First-principles data

Formula	System	Method	Remark	DOS at E_F [states/(eV atom)]
Ni₃₆Al₂₄N₄₀ (amorphous)	melt-quenched, begun with parallel moments	DFT-PBEsol	some light atoms bonded to each other; its elements have begun to separate, so it may depend on the cell's size; not fully relaxed; a learned potential made the glass	0.45